Relaxed structures from a DFT study of N on O's site near the interface of Al2O3 on GaN(0001)

They can include metastable forms and reference structures, such as a clean host or a free molecule. Learned potentials proposed many of the starting structures, and made any amorphous part.

A periodic cell (Al52Ga75H4N76O78, charge -1), relaxed in r2SCAN:
285
Lattice="11.4785 0 0 -0.4415 11.47 0 -0.3313 -0.3754 23.6772" pbc="T T T"
N 7.868 5.5 0.039
N 0.796 10.091 0.032
N 8.744 2.459 0.106
N 2.529 4.006 0.079
N 10.956 4.789 0.115
N 6.969 8.557 0.149
N 6.543 0.176 0.227
N 0.339 1.691 0.184
N 4.753 6.267 0.166
N 1.688 7.065 0.245
N 3.91 9.369 0.186
N 10.049 7.835 0.286
N 9.158 10.891 0.278
Ga 5.162 1.486 0.671
Ga 2.161 2.196 0.699
Ga 7.36 3.741 0.672
Ga 4.315 4.471 0.748
Ga 2.547 10.63 0.739
Ga 8.304 0.735 0.847
Ga 10.478 3.013 0.764
Ga 1.226 5.245 0.795
Ga 9.581 6.007 0.799
Ga 6.561 6.752 0.769
Ga 3.486 7.576 0.812
Ga 0.346 8.36 0.827
Ga 5.674 9.831 0.823
Ga 10.969 11.34 0.792
Ga 8.689 9.086 0.881
N 5.186 1.445 2.658
N 2.112 2.204 2.667
N 10.503 2.975 2.715
N 7.398 3.731 2.67
N 4.308 4.492 2.708
N 1.228 5.266 2.735
N 9.614 6.018 2.748
N 6.533 6.79 2.726
N 3.438 7.565 2.747
N 2.541 10.626 2.701
N 10.954 11.379 2.733
N 8.29 0.695 2.772
N 0.355 8.334 2.76
N 8.725 9.094 2.801
N 5.651 9.859 2.756
Ga 3.433 0.94 3.34
Ga 5.642 3.218 3.331
Ga 6.509 0.189 3.365
Ga 0.354 1.701 3.358
Ga 8.728 2.488 3.369
Ga 2.549 3.978 3.356
Ga 10.942 4.752 3.385
Ga 7.842 5.501 3.359
Ga 4.764 6.275 3.353
Ga 1.673 7.046 3.388
Ga 10.059 7.805 3.388
Ga 6.958 8.571 3.401
Ga 3.869 9.361 3.365
Ga 0.796 10.116 3.397
Ga 9.181 10.887 3.397
N 6.517 0.184 5.311
N 3.422 0.939 5.295
N 0.345 1.694 5.313
N 8.739 2.472 5.322
N 5.643 3.224 5.287
N 2.537 3.982 5.309
N 10.939 4.748 5.334
N 7.847 5.516 5.307
N 4.758 6.289 5.3
N 1.659 7.042 5.33
N 10.058 7.807 5.333
N 6.965 8.588 5.338
N 3.864 9.359 5.31
N 0.78 10.108 5.336
N 9.184 10.882 5.341
Ga 4.312 4.498 5.922
Ga 6.528 6.795 5.948
Ga 3.43 7.567 5.943
Ga 11.389 -0.083 5.996
Ga 8.287 0.682 5.963
Ga 5.184 1.449 5.95
Ga 2.102 2.201 5.976
Ga 10.507 2.963 5.983
Ga 7.404 3.738 5.955
Ga 1.222 5.258 5.984
Ga 9.608 6.024 5.968
Ga 0.341 8.323 5.982
Ga 8.742 9.092 5.975
Ga 5.632 9.869 5.954
Ga 2.542 10.63 5.971
N -0.078 -0.094 7.948
N 8.291 0.67 7.909
N 5.17 1.451 7.892
N 2.091 2.199 7.932
N 10.514 2.951 7.94
N 7.409 3.74 7.901
N 4.307 4.506 7.857
N 1.211 5.254 7.944
N 9.601 6.021 7.914
N 6.536 6.813 7.884
N 3.42 7.573 7.877
N 0.337 8.318 7.925
N 8.759 9.091 7.92
N 5.628 9.88 7.89
N 2.526 10.631 7.91
Ga 8.732 2.452 8.547
Ga 5.626 3.237 8.512
Ga 2.568 3.978 8.546
Ga 4.757 6.299 8.486
Ga 6.969 8.615 8.516
Ga 3.856 9.36 8.535
Ga 6.508 0.198 8.55
Ga 3.417 0.929 8.588
Ga 0.346 1.669 8.638
Ga 10.9 4.75 8.581
Ga 7.833 5.532 8.564
Ga 1.67 7.057 8.561
Ga 10.062 7.79 8.587
Ga 0.789 10.082 8.615
Ga 9.19 10.879 8.581
N 5.622 3.256 10.434
N 4.765 6.313 10.386
N 6.976 8.666 10.443
N 3.843 9.384 10.448
N 6.489 0.244 10.487
N 3.392 0.928 10.538
N 8.735 2.453 10.481
N 2.593 3.975 10.501
N 7.801 5.539 10.521
N 1.666 7.029 10.504
N 10.059 7.761 10.536
N 9.212 10.886 10.524
N 0.341 1.637 10.635
N 10.864 4.746 10.552
N 0.798 10.022 10.576
Ga 1.222 5.232 10.988
Ga 10.469 2.934 11.147
Ga 7.383 3.723 11.054
Ga 4.369 4.574 11.09
Ga 6.47 6.871 11.072
Ga 8.758 9.109 11.092
Ga 5.608 9.917 11.058
Ga 8.271 0.667 11.177
Ga 5.151 1.512 11.155
Ga 2.123 2.218 11.216
Ga 3.458 7.588 11.152
Ga 0.344 8.232 11.247
Ga 2.544 10.601 11.214
Ga 9.522 6.031 11.273
Ga -0.514 11.265 11.302
H 8.312 0.612 12.709
O 1.102 5.046 12.818
O 6.538 7.389 12.831
O 4.848 1.862 12.944
O 7.323 3.368 12.875
O 4.758 4.726 12.938
N 3.691 7.54 12.932
O 9.047 8.964 12.923
O 5.333 10.04 12.872
O 1.84 2.479 13.059
O 10.396 3.024 13.084
O 9.008 6.153 13.13
O -0.262 10.701 13.099
O 2.549 10.884 13.093
O 0.204 7.858 13.154
Al 8.081 7.686 13.65
Al 5.598 3.276 13.746
Al 0.505 3.632 13.792
Al 5.153 8.378 13.756
Al 8.728 2.919 13.894
Al 3.987 6.074 13.905
Al 0.924 6.415 13.909
Al 4.178 10.951 13.923
Al 10.55 9.181 14.067
Al 1.128 11.127 14.304
Al 2.804 2.4 14.565
O 8.659 1.342 14.755
O -0.268 5.283 14.82
Al 9.361 5.766 14.889
O 2.406 6.067 14.851
O 6.952 8.615 14.858
O 5.532 0.5 15.037
O 4.129 3.524 15.02
O 4.256 9.484 14.988
O 5.044 6.816 15.114
O 9.669 7.638 15.109
O 0.412 0.779 15.174
O 6.679 2.992 15.228
O 9.005 4.042 15.185
O 0.714 9.623 15.24
O 9.431 10.241 15.219
O 3.027 0.752 15.251
Al 10.139 0.494 15.365
O 1.323 3.155 15.378
Al 7.028 1.191 15.603
O 7.543 5.96 15.652
Al 7.94 9.64 15.939
Al 6.471 7.316 16.1
Al 7.481 4.244 16.283
Al 4.494 0.85 16.511
Al 0.608 1.961 16.638
Al -0.156 5.061 16.621
Al 2.425 6.466 16.555
O 7.254 11.105 16.564
Al 4.356 3.956 16.73
Al 4.068 9.167 16.656
O 10.317 1.42 16.852
O 2.587 8.207 16.855
Al 0.987 9.109 16.895
O 9.739 5.84 16.977
O 0.763 6.45 17.012
Al 9.62 7.625 17.004
O 7.977 8.289 17.096
O 6.15 1.459 17.225
O 3.815 2.371 17.313
O 5.934 4.527 17.371
O 5.332 8.078 17.358
O 10.783 8.896 17.446
O -0.047 3.545 17.519
O 3.253 5.197 17.464
O 3.974 10.76 17.476
O 8.51 3.828 17.777
Al 9.573 2.469 18.028
Al 7.149 0.38 18.084
O 1.491 1.389 18.12
O 1.568 9.861 18.484
Al 9.07 5.373 18.697
O 8.495 1.199 18.769
Al 3.315 2.331 18.997
O 9.703 7.235 19.032
Al 5.077 7.685 19.062
Al 10.264 9.287 19.125
Al 1.526 -0.019 19.208
Al 5.903 4.647 19.19
O 5.908 10.806 19.26
O -0.631 11.009 19.32
Al 0.309 3.465 19.39
O 2.133 3.672 19.371
Al 2.942 5.316 19.385
O 4.664 6.02 19.445
O 3.754 8.817 19.445
O 8.681 10.127 19.363
Al 4.092 10.66 19.358
O 10.566 2.192 19.516
O 10.705 4.956 19.479
O 1.698 6.644 19.502
O 3.392 0.611 19.612
Al 9.862 0.498 19.676
O 4.817 3.287 19.685
O 7.542 5.214 19.71
Al 1.952 8.449 19.659
Al -0.178 6.667 19.814
O 6.502 8.098 19.944
Al 7.11 9.692 19.864
O 0.126 8.507 20.087
O 1.579 -0.273 21.143
O 6.733 2.084 21.348
O 0.537 3.615 21.322
O 3.057 5.129 21.312
O 3.985 10.631 21.331
O 9.325 0.631 21.414
O 5.816 4.774 21.547
O 2.045 8.662 21.481
O 3.41 2.289 21.552
Al 5.247 2.948 21.561
O 8.963 3.858 21.582
Al 7.608 5.135 21.649
O 10.8 6.325 21.565
O 7.239 9.764 21.637
Al 3.167 0.461 21.674
O 8.026 6.923 21.729
O 10.026 9.264 21.737
O 4.836 7.647 21.753
Al 0.477 9.595 21.76
Al 8.351 2.133 21.894
Al 2.236 3.641 21.866
Al 10.611 4.524 21.904
Al 6.636 8.072 21.887
Al 4.487 5.9 21.98
Al 3.672 9.01 22.008
Al 9.636 7.527 22.136
Al 8.764 10.479 22.137
H -0.013 1.295 22.84
H 6.247 -0.228 22.883
H 1.352 6.716 22.902
N 3.095 0.515 23.649
N 5.264 2.868 23.649

A periodic cell (Al52Ga75H4N76O78, charge +1), relaxed in r2SCAN:
285
Lattice="11.4785 0 0 -0.4415 11.47 0 -0.3313 -0.3754 23.6772" pbc="T T T"
N 7.855 5.504 0.038
N 0.789 10.102 0.046
N 8.736 2.461 0.121
N 2.523 4.026 0.088
N 10.95 4.797 0.113
N 6.53 0.179 0.239
N 0.332 1.697 0.2
N 4.742 6.276 0.154
N 6.952 8.563 0.151
N 3.888 9.373 0.181
N 1.674 7.073 0.26
N 10.035 7.842 0.314
N 9.146 10.899 0.305
Ga 5.153 1.494 0.679
Ga 2.152 2.213 0.71
Ga 7.353 3.745 0.682
Ga 10.473 3.021 0.77
Ga 4.31 4.481 0.755
Ga 1.214 5.254 0.809
Ga 9.572 6.006 0.806
Ga 6.547 6.755 0.77
Ga 3.473 7.578 0.819
Ga 0.336 8.367 0.845
Ga 5.654 9.831 0.826
Ga 2.537 10.638 0.753
Ga 10.961 11.347 0.812
Ga 8.289 0.739 0.866
Ga 8.671 9.09 0.9
N 5.18 1.438 2.672
N 2.11 2.201 2.683
N 10.501 2.97 2.725
N 7.392 3.725 2.683
N 4.304 4.488 2.72
N 6.524 6.78 2.734
N 2.537 10.617 2.717
N 8.282 0.686 2.792
N 1.223 5.26 2.753
N 9.608 6.008 2.76
N 3.432 7.556 2.76
N 0.35 8.326 2.781
N 8.715 9.082 2.821
N 5.64 9.845 2.765
N 10.953 11.37 2.752
Ga 3.426 0.929 3.348
Ga 5.635 3.211 3.338
Ga 6.499 0.174 3.37
Ga 0.35 1.694 3.364
Ga 8.726 2.481 3.372
Ga 2.546 3.975 3.368
Ga 10.939 4.745 3.395
Ga 7.836 5.495 3.367
Ga 4.758 6.267 3.366
Ga 1.669 7.038 3.405
Ga 10.054 7.794 3.398
Ga 6.947 8.558 3.412
Ga 3.862 9.347 3.379
Ga 0.794 10.105 3.414
Ga 9.177 10.874 3.401
N 6.512 0.15 5.324
N 3.418 0.909 5.313
N 0.347 1.673 5.326
N 8.744 2.451 5.332
N 5.639 3.204 5.306
N 2.54 3.966 5.334
N 7.846 5.499 5.326
N 4.753 6.268 5.326
N 3.86 9.329 5.335
N 9.188 10.852 5.349
N 10.943 4.732 5.353
N 1.662 7.022 5.359
N 10.061 7.783 5.353
N 6.96 8.56 5.359
N 0.785 10.082 5.361
Ga 8.291 0.654 5.94
Ga 5.182 1.42 5.942
Ga 7.407 3.716 5.948
Ga 4.313 4.48 5.943
Ga 2.104 2.181 5.975
Ga 10.515 2.946 5.982
Ga 1.224 5.24 6.003
Ga 9.61 6 5.979
Ga 6.522 6.768 5.965
Ga 3.428 7.541 5.971
Ga 0.341 8.297 6.001
Ga 8.74 9.064 5.977
Ga 5.625 9.835 5.967
Ga 2.544 10.6 5.99
Ga 10.95 11.363 5.993
N 8.302 0.625 7.888
N 5.174 1.401 7.893
N 2.103 2.169 7.942
N 7.42 3.702 7.904
N 4.316 4.478 7.902
N 9.609 5.984 7.94
N 6.527 6.769 7.92
N 3.421 7.53 7.929
N 8.756 9.048 7.933
N 5.617 9.821 7.923
N 10.535 2.928 7.951
N 1.22 5.23 7.985
N 0.341 8.278 7.963
N 2.536 10.581 7.951
N -0.512 11.341 7.954
Ga 6.527 0.146 8.508
Ga 8.75 2.402 8.5
Ga 5.642 3.182 8.481
Ga 4.756 6.268 8.533
Ga 6.974 8.566 8.526
Ga 3.417 0.892 8.577
Ga 0.361 1.633 8.623
Ga 2.568 3.944 8.56
Ga 10.915 4.723 8.608
Ga 7.84 5.492 8.559
Ga 1.672 7.026 8.603
Ga 10.059 7.754 8.601
Ga 3.851 9.305 8.585
Ga 0.785 10.047 8.627
Ga 9.195 10.838 8.563
N 6.524 0.163 10.444
N 8.766 2.38 10.43
N 5.659 3.163 10.421
N 3.396 0.883 10.545
N 2.609 3.936 10.537
N 7.803 5.484 10.533
N 4.758 6.272 10.487
N 6.978 8.595 10.471
N 9.219 10.833 10.509
N 0.368 1.595 10.629
N 10.894 4.717 10.614
N 1.673 7.004 10.59
N 10.049 7.717 10.563
N 3.83 9.284 10.555
N 0.791 9.985 10.601
Ga 7.437 3.649 10.978
Ga 4.409 4.471 11.039
Ga 5.628 9.867 11.033
Ga 5.184 1.398 11.06
Ga 10.484 2.876 11.091
Ga 1.251 5.2 11.072
Ga 6.501 6.815 11.106
Ga 8.755 9.072 11.1
Ga 8.294 0.611 11.156
Ga 2.126 2.178 11.237
Ga 3.432 7.49 11.231
Ga 2.523 10.572 11.228
Ga 9.516 5.991 11.305
Ga 0.311 8.208 11.276
Ga -0.527 11.241 11.285
H 8.335 0.535 12.692
O 7.476 3.171 12.792
O 5.047 1.538 12.928
O 5.028 4.466 12.872
O 1.295 5.107 12.926
O 6.442 7.359 12.9
O 8.955 8.962 12.947
O 5.317 10.053 12.85
O 10.428 2.929 13.028
O 1.839 2.522 13.093
O 8.895 6.113 13.13
O -0.323 10.732 13.105
O 2.529 10.916 13.114
N 3.845 7.206 13.159
O 0.146 7.88 13.183
Al 5.866 3.004 13.531
Al 0.445 3.694 13.697
Al 8.058 7.64 13.699
Al 5.235 8.517 13.797
Al 4.21 11.143 13.833
Al 8.84 2.835 13.861
Al 4.296 5.591 14.029
Al 0.888 6.478 14.043
Al 10.491 9.195 14.053
O 2.74 6.901 14.2
Al 1.082 11.185 14.263
O 11.038 5.144 14.562
Al 2.678 2.611 14.67
O 8.635 1.319 14.784
Al 9.33 5.702 14.905
O 6.819 8.549 14.93
O 3.764 4.046 15.001
O 4.227 9.486 14.954
O 5.556 0.439 15.124
O 8.856 3.986 15.142
O 9.566 7.63 15.069
O 0.411 0.831 15.192
O 3.076 0.982 15.238
O 6.468 2.982 15.209
O 0.716 9.704 15.22
O 9.397 10.231 15.256
Al 10.135 0.487 15.4
O 1.14 3.311 15.387
O 4.816 6.448 15.543
Al 7.032 1.166 15.658
O 7.519 5.951 15.713
O 1.208 6.281 15.881
Al 7.9 9.61 15.978
Al 2.941 6.667 16.179
Al 7.399 4.21 16.282
Al 0.108 4.921 16.317
Al 6.445 7.269 16.256
Al 4.502 0.963 16.52
O 7.241 11.084 16.618
Al 0.566 1.994 16.682
Al 4.329 4.176 16.732
Al 4.081 9.313 16.668
O 10.293 1.476 16.85
O 10.043 5.816 16.833
O 2.616 8.291 16.827
Al 1.036 9.197 16.852
Al 9.63 7.554 16.983
O 7.972 8.236 17.1
O 3.841 2.537 17.232
O 6.187 1.512 17.256
O 5.935 4.563 17.415
O 3.187 5.367 17.43
O 5.306 8.168 17.38
O 10.858 8.79 17.397
O 0.024 3.608 17.534
O 3.958 10.874 17.491
O 8.534 3.882 17.726
Al 9.553 2.505 18.049
Al 7.144 0.401 18.134
O 1.544 1.422 18.072
O 1.544 9.91 18.46
Al 9.097 5.351 18.692
O 8.496 1.233 18.789
Al 3.334 2.401 18.949
O 9.666 7.151 18.918
Al 10.303 9.375 19.026
Al 5.034 7.735 19.098
Al 1.546 0.039 19.199
O -0.627 11.079 19.218
O 2.146 3.731 19.322
Al 5.89 4.672 19.257
Al 2.876 5.407 19.312
O 1.568 6.693 19.339
O 8.696 10.127 19.317
O 5.904 10.813 19.284
Al 0.323 3.514 19.395
O 4.628 6.056 19.427
O 3.705 8.866 19.434
Al 4.08 10.712 19.4
O 10.589 2.221 19.495
O 10.681 4.952 19.532
O 3.385 0.676 19.601
Al 1.89 8.488 19.626
Al 9.874 0.538 19.688
O 4.825 3.278 19.683
O 7.558 5.202 19.713
Al -0.256 6.694 19.827
O 6.491 8.113 19.936
Al 7.132 9.694 19.864
O 0.051 8.541 20.05
O 1.554 -0.249 21.122
O 0.549 3.64 21.312
O 2.997 5.208 21.279
O 3.937 10.657 21.331
O 9.334 0.641 21.416
O 6.728 2.087 21.354
O 1.996 8.664 21.448
O 5.794 4.797 21.506
O 3.399 2.328 21.573
Al 5.238 2.947 21.569
O 8.957 3.859 21.592
O 10.773 6.362 21.57
O 7.254 9.771 21.631
Al 3.135 0.502 21.695
Al 7.605 5.145 21.653
O 8.016 6.941 21.729
O 4.811 7.676 21.729
O 10.024 9.289 21.775
Al 0.448 9.62 21.779
Al 8.342 2.143 21.914
Al 2.237 3.692 21.877
Al 10.605 4.538 21.893
Al 6.622 8.088 21.893
Al 4.456 5.924 21.963
Al 3.627 9.024 22.002
Al 9.615 7.554 22.172
Al 8.762 10.497 22.167
H 6.239 -0.22 22.895
H -0.017 1.3 22.855
H 1.335 6.721 22.916
N 3.08 0.527 23.66
N 5.259 2.876 23.656

A periodic cell (Al52Ga75H4N76O78, charge +1), relaxed in r2SCAN:
285
Lattice="11.4785 0 0 -0.4415 11.47 0 -0.3313 -0.3754 23.6772" pbc="T T T"
N 7.848 5.497 0.044
N 0.786 10.09 0.047
N 8.728 2.459 0.119
N 2.518 4.011 0.065
N 10.941 4.788 0.124
N 6.526 0.173 0.234
N 0.324 1.691 0.192
N 4.737 6.265 0.178
N 6.95 8.555 0.157
N 3.891 9.363 0.184
N 1.671 7.064 0.256
N 10.029 7.835 0.31
N 9.142 10.896 0.294
Ga 5.144 1.486 0.665
Ga 2.147 2.203 0.69
Ga 7.34 3.74 0.674
Ga 4.298 4.467 0.747
Ga 2.535 10.629 0.741
Ga 10.464 3.013 0.768
Ga 1.214 5.242 0.792
Ga 9.563 6.004 0.804
Ga 6.544 6.751 0.773
Ga 3.468 7.575 0.817
Ga 0.33 8.359 0.836
Ga 5.652 9.829 0.821
Ga 10.957 11.34 0.798
Ga 8.285 0.735 0.853
Ga 8.669 9.09 0.89
N 5.173 1.444 2.664
N 2.1 2.206 2.669
N 10.491 2.974 2.723
N 7.383 3.731 2.681
N 4.295 4.491 2.715
N 1.216 5.264 2.742
N 6.519 6.787 2.738
N 2.529 10.623 2.71
N 10.944 11.376 2.743
N 8.275 0.695 2.783
N 9.599 6.015 2.76
N 3.425 7.563 2.759
N 0.342 8.331 2.774
N 8.71 9.092 2.815
N 5.636 9.855 2.763
Ga 3.419 0.938 3.334
Ga 5.628 3.217 3.33
Ga 6.495 0.186 3.364
Ga 0.343 1.699 3.354
Ga 8.716 2.488 3.368
Ga 2.537 3.977 3.357
Ga 10.932 4.75 3.385
Ga 7.828 5.5 3.364
Ga 4.751 6.272 3.356
Ga 1.661 7.043 3.391
Ga 10.047 7.803 3.39
Ga 6.944 8.568 3.405
Ga 3.857 9.358 3.368
Ga 0.785 10.112 3.4
Ga 9.17 10.885 3.395
N 6.506 0.18 5.317
N 3.409 0.935 5.298
N 0.335 1.691 5.316
N 8.728 2.472 5.327
N 5.631 3.226 5.298
N 2.529 3.982 5.322
N 10.93 4.748 5.344
N 7.833 5.515 5.323
N 4.747 6.288 5.316
N 1.651 7.04 5.344
N 10.048 7.804 5.345
N 3.854 9.354 5.323
N 0.77 10.102 5.346
N 9.174 10.877 5.345
N 6.954 8.581 5.353
Ga 5.17 1.448 5.938
Ga 4.301 4.5 5.93
Ga 3.417 7.566 5.946
Ga 11.377 -0.085 5.991
Ga 8.281 0.681 5.952
Ga 2.09 2.199 5.97
Ga 10.497 2.961 5.977
Ga 7.393 3.735 5.957
Ga 1.211 5.258 5.987
Ga 9.596 6.022 5.969
Ga 6.513 6.793 5.958
Ga 0.329 8.319 5.987
Ga 8.732 9.09 5.975
Ga 5.621 9.867 5.953
Ga 2.529 10.629 5.967
N -0.087 -0.101 7.948
N 8.295 0.665 7.901
N 5.161 1.448 7.884
N 2.084 2.195 7.933
N 10.511 2.946 7.939
N 7.403 3.732 7.911
N 4.306 4.51 7.886
N 9.59 6.016 7.922
N 6.525 6.806 7.916
N 3.415 7.569 7.899
N 0.331 8.306 7.945
N 8.75 9.084 7.929
N 5.622 9.874 7.901
N 2.516 10.624 7.916
N 1.206 5.256 7.962
Ga 6.513 0.204 8.517
Ga 8.733 2.444 8.541
Ga 5.626 3.222 8.509
Ga 2.558 3.97 8.541
Ga 4.747 6.304 8.497
Ga 6.967 8.613 8.523
Ga 3.849 9.363 8.528
Ga 3.411 0.924 8.572
Ga 0.338 1.661 8.63
Ga 10.89 4.741 8.576
Ga 7.832 5.516 8.571
Ga 1.666 7.052 8.572
Ga 10.049 7.781 8.593
Ga 0.775 10.079 8.612
Ga 9.184 10.871 8.583
N 6.505 0.258 10.446
N 5.621 3.232 10.443
N 4.773 6.314 10.447
N 3.393 0.921 10.527
N 8.739 2.445 10.476
N 2.595 3.969 10.502
N 10.86 4.738 10.545
N 7.799 5.521 10.54
N 10.046 7.745 10.547
N 6.967 8.661 10.464
N 3.838 9.381 10.464
N 9.206 10.87 10.531
N 0.337 1.623 10.628
N 1.69 7.029 10.558
N 0.781 10.012 10.575
Ga 1.212 5.21 10.991
Ga 5.612 9.957 11.016
Ga 5.154 1.477 11.133
Ga 10.471 2.922 11.146
Ga 7.387 3.698 11.066
Ga 4.368 4.535 11.077
Ga 6.511 6.868 11.084
Ga 3.46 7.611 11.123
Ga 8.753 9.102 11.121
Ga 8.276 0.664 11.179
Ga 2.112 2.203 11.196
Ga 2.514 10.611 11.198
Ga 9.529 6.01 11.293
Ga 0.315 8.235 11.252
Ga -0.528 11.259 11.312
H 8.305 0.595 12.711
O 1.048 5.014 12.805
O 5.352 10.229 12.826
O 7.319 3.279 12.873
O 4.847 4.678 12.909
O 6.53 7.383 12.87
N 4.066 7.514 12.914
O 4.876 1.693 12.978
O 1.867 2.461 13.032
O 9.004 8.927 12.951
O 10.403 2.983 13.083
O 9.018 6.094 13.149
O 0.187 7.824 13.133
O -0.299 10.679 13.108
O 2.511 10.832 13.066
Al 8.124 7.608 13.73
Al 5.354 8.686 13.73
Al 5.628 3.178 13.754
Al 0.512 3.588 13.781
Al 8.743 2.877 13.899
Al 0.848 6.375 13.914
Al 4.127 11.221 13.889
Al 4.157 5.967 13.956
Al 10.527 9.162 14.096
Al 1.109 11.034 14.309
Al 2.813 2.369 14.548
O 2.479 6.19 14.605
O 8.696 1.312 14.775
O -0.241 5.228 14.839
Al 9.393 5.714 14.945
O 6.861 8.586 14.892
O 4.282 9.542 14.915
O 4.133 3.524 14.963
O 5.626 0.482 15.1
O 3.17 0.71 15.146
O 9.596 7.618 15.096
O 0.484 0.713 15.242
O 6.676 2.962 15.24
O 8.968 4.018 15.175
O 0.676 9.503 15.2
O 9.409 10.233 15.243
O 1.36 3.117 15.336
Al 10.192 0.485 15.403
O 4.864 6.497 15.476
O 7.531 5.962 15.648
Al 7.101 1.182 15.661
Al 7.92 9.622 15.97
Al 6.412 7.256 16.184
Al 7.462 4.232 16.284
Al 2.733 6.566 16.333
Al 4.579 0.891 16.543
Al 0.014 5.211 16.641
Al 4.136 9.284 16.626
O 7.274 11.088 16.62
Al 0.654 2.028 16.663
Al 4.356 4.003 16.689
O 0.913 6.735 16.656
O 10.357 1.558 16.807
O 2.737 8.268 16.767
Al 0.976 8.789 16.815
O 9.84 5.839 16.941
Al 9.56 7.597 17.054
O 7.927 8.251 17.096
O 6.216 1.491 17.271
O 3.84 2.396 17.27
O 5.936 4.52 17.373
O 3.166 5.19 17.38
O 5.352 8.168 17.371
O 10.744 8.849 17.418
O 0.167 3.689 17.514
O 4.023 10.819 17.5
O 8.527 3.855 17.76
Al 9.527 2.467 18.038
Al 7.157 0.367 18.136
O 1.561 1.407 18.106
O 1.522 9.767 18.421
Al 9.069 5.358 18.716
O 8.522 1.188 18.779
Al 3.294 2.319 18.956
O 9.65 7.172 19.002
Al 1.575 -0.063 19.134
Al 5.054 7.708 19.064
Al 10.316 9.368 19.065
Al 5.879 4.639 19.199
O -0.607 11.068 19.241
Al 2.902 5.342 19.335
O 5.931 10.788 19.301
Al 0.33 3.508 19.384
O 2.157 3.678 19.397
O 4.627 6.026 19.365
O 1.612 6.645 19.408
O 8.715 10.123 19.371
Al 4.116 10.659 19.402
O 10.588 2.23 19.462
O 10.693 4.96 19.493
O 3.732 8.828 19.468
O 3.395 0.592 19.6
Al 1.916 8.447 19.647
Al 9.901 0.531 19.697
O 4.813 3.261 19.672
O 7.526 5.193 19.711
Al -0.244 6.682 19.851
O 6.49 8.084 19.946
Al 7.146 9.66 19.868
O 0.068 8.512 20.085
O 1.575 -0.308 21.113
O 0.526 3.628 21.317
O 3.026 5.172 21.29
O 3.97 10.627 21.348
O 9.346 0.644 21.421
O 6.725 2.076 21.351
Al 5.23 2.935 21.541
O 5.786 4.778 21.528
O 2.012 8.624 21.474
O 3.4 2.284 21.556
O 8.949 3.855 21.587
Al 7.588 5.131 21.644
O 10.768 6.332 21.586
O 7.254 9.748 21.64
Al 3.143 0.457 21.671
O 8.01 6.919 21.737
O 4.82 7.639 21.75
Al 2.234 3.656 21.835
O 10.026 9.272 21.782
Al 0.461 9.586 21.773
Al 8.339 2.136 21.908
Al 10.596 4.522 21.911
Al 6.62 8.067 21.892
Al 4.461 5.899 21.993
Al 3.643 8.995 21.998
Al 9.61 7.538 22.162
Al 8.764 10.486 22.15
H -0.032 1.297 22.848
H 6.229 -0.23 22.889
H 1.338 6.72 22.913
N 3.076 0.513 23.652
N 5.251 2.866 23.652
